First-principles data

According to PBE, orthorhombic TaNb₃O₈ (space group Pmmm, No. 47) (+1% (010) biaxial strain) has a density of states within about 0.4 eV of the Fermi energy of 0.485 states/eV per atom, an E(ε) − E(0) of 3.905 meV/atom and an average in-plane stress (tensile positive) of 5.171 GPa.

According to PET-OMat-S (machine-learned potential), tetragonal WCo₂ (space group I4/mmm, No. 139) has an E_form of 0.13 eV atom⁻¹.

According to GFN1-xTB (tight binding), orthorhombic W₃MoSe₈ (space group Imm2, No. 44) (ε = +3% along [001], all other strain components zero) has a calculated bandgap of 1.23 eV.

According to PBEsol, tetragonal KCuVN₂ (space group P4̄m2, No. 115) (ε = +2% along [110], all other strain components zero) has a net magnetic moment μ of 0.19 μB per atom.